Relaxed structures from a DFT study of the reaction Si3H8* → SiH3SiHSiH3* + H* on Si-terminated Mo3Si(110) precovered with 5.9 I per nm²

They can include metastable forms and reference structures, such as a clean host or a free molecule. Learned potentials proposed many of the starting structures, and made any amorphous part.

A slab (I8Mo48Si24), relaxed in rev-vdW-DF2 with the first 32 atoms held:
80
Lattice="11.9807 0 0 -3.9936 11.2955 0 0 0 25" pbc="T T F"
Si 5.99 0 6
Si 9.984 1.412 6
Si 1.997 2.824 6
Si 5.99 4.236 6
Si -1.997 5.648 6
Si 1.997 7.06 6
Si 5.99 8.472 6
Si -1.997 9.884 6
Mo 0.499 0.706 6.865
Mo 3.494 0.706 6.865
Mo -0.499 3.53 6.865
Mo 8.486 3.53 6.865
Mo 4.493 6.354 6.865
Mo 7.488 6.354 6.865
Mo 0.499 9.178 6.865
Mo 3.494 9.178 6.865
Mo 7.987 0.706 7.729
Mo 5.99 2.118 7.729
Mo 3.994 3.53 7.729
Mo 1.997 4.942 7.729
Mo 0 6.354 7.729
Mo -1.997 7.766 7.729
Mo 7.987 9.178 7.729
Mo 5.99 10.589 7.729
Mo 1.498 2.118 8.594
Mo 10.483 2.118 8.594
Mo 6.489 4.942 8.594
Mo 9.485 4.942 8.594
Mo 2.496 7.766 8.594
Mo 5.491 7.766 8.594
Mo -1.498 10.589 8.594
Mo 1.498 10.589 8.594
Si 0.003 0.016 9.441
Si 7.986 2.823 9.427
Si 0.001 4.237 9.427
Si 7.984 7.043 9.442
Si 0.009 8.466 9.431
Si 3.984 9.889 9.432
Si 4.004 1.426 9.46
Si 3.983 5.634 9.459
Mo 9.412 0.626 10.318
Mo 6.545 0.791 10.332
Mo 1.442 6.269 10.332
Mo -1.425 6.434 10.318
Mo -2.541 9.095 10.297
Mo 6.534 9.261 10.298
Mo 5.444 3.481 10.351
Mo 2.543 3.579 10.351
Mo 0.012 2.118 11.145
Mo 9.984 3.53 11.085
Mo 7.975 4.941 11.145
Mo 3.997 7.764 11.104
Mo -0.005 10.59 11.105
Mo 2.004 0.704 11.154
Mo 5.983 6.354 11.154
Mo 1.997 9.177 11.15
Mo 8.419 7.717 12.043
Mo 7.556 10.64 12.043
Mo 4.403 2.034 12.126
Mo 7.608 2.309 12.08
Mo 0.38 4.749 12.079
Mo 3.583 5.024 12.127
Mo -0.383 7.93 12.116
Mo 4.377 10.424 12.117
Si 6.035 0.022 12.69
Si 10.016 1.355 12.671
Si 9.951 5.705 12.67
Si 1.953 7.038 12.69
Si 6.032 8.501 12.711
Si -2.04 9.851 12.713
Si 2.011 2.825 12.87
Si 5.977 4.233 12.87
I 8.661 2.155 14.75
I -0.674 4.904 14.748
I 4.897 1.025 14.812
I 3.089 6.033 14.813
I -0.789 8.81 14.853
I 4.783 9.545 14.852
I 1.433 2.023 15.297
I 6.554 5.037 15.298
